{"compound": "orthorhombic Ga1 K1 Na2 O3", "space_group": "No. 62", "method": "HSE06", "theoretical energy band gap [eV]": 4.31}
{"compound": "Rb2PdI6", "space_group": "I4/mmm", "method": "r2SCAN, of the electrons alone, at long wavelengths", "Δn": 1.887, "n": 3.200}
{"compound": "Pd5Ga3", "space_group": "Cmmm", "method": "PBE", "net magnetic moment μ [μ_B/atom]": 0.00}
{"compound": "orthorhombic Pd1 Sc1 Zn1", "space_group": "No. 63", "method": "r2SCAN", "cell volume per atom [Å³/atom]": 17.1}